At the HSEsol level, iron(II) sulfide (#194) (remark: doubtful) shows a theoretical band gap of 0.7 eV. In the lab, FeS (P-62c) shows a band gap of 0.1 eV (p-type).